| Crystal | Space group | Method | Remark | Theoretical band gap [eV] |
|---|---|---|---|---|
| Li2TlBi | Fm-3m | hybrid DFT (HSE06) | without spin-orbit coupling | 0.00 |